DFT results

interstitial O atom close to the interface of a-Al2O3 with bixbyite-type In2O3(001), 2.7 Å into the amorphous Al2O3 from interface 2, bonded to 1 Al + 1 In + 1 O at charge +2, bonded to 3 Al at charge -2
functional: DFT (r2SCAN)
remark: one site in one model; one charge is only metastable; the defect moves or rebonds away from this site; its depth differs with its charge; the same calculation in HSE06 missed its lab check
ε(0/-1) − E_VBM of bixbyite In2O3: 1.85 eV